First-principles data

Calculations on TiMoH (Cm) (-1% uniaxial strain along [001]) with PET-OMAD-S (machine-learned potential) yield a mean atomic volume of 11.0 Å³ per atom.
Calculations on Li₃AsO₄ (trilithium arsenate) (Pmn2₁, no. 31) (-1.2% [001] uniaxial strain) with DFT-PBEsol (remark: doubtful) yield a mh* (harmonic average over directions) of 2.804 m₀.
Calculations on ordered Hf₀.₅Zr₀.₂₅Ti₀.₂₅O₂ (R3m, no. 160) with DFT-PBEsol yield a mean atomic volume of 10.3 Å³ per atom.
With DFT-PBEsol, we obtain for ordered In₀.₅Ga₀.₅N (P3m1, no. 156) (+4.5% biaxial strain in (0001), no Poisson relaxation) an E_strain of 53.03 meV atom⁻¹ and a half-trace of the in-plane stress tensor (compression negative) of 12.97 GPa.
Calculations on CsRbSnCl₆ (F4̄3m, no. 216) with optB88-vdW yield a Voigt–Reuss–Hill shear modulus of 8.36 GPa, a modulus of elasticity (Hill average) of 21.55 GPa, an elastic modulus C11 of 24.41 GPa, an elastic modulus C12 of 13.38 GPa and an elastic modulus C44 of 11.04 GPa.
With DFT (r2SCAN), we obtain for K₂BiNbO₆ (Fm3̄m, no. 225) (external pressure of 2 GPa) a CBM effective mass of 0.26 m₀.
Calculations on a sheet of W2Mo2S5Se3 (+1.2% uniaxial strain in its plane, at right angles to a shortest lattice vector) with DFT (r2SCAN) (remark: doubtful) yield an EA of 3.87 eV.
With MACE-MPA-0 (machine-learned potential), we obtain for HfWVC3 (P-3m1) (at 15 GPa) a lowest optical phonon frequency at Γ (imaginary shown as negative) of 74.80 cm^-1.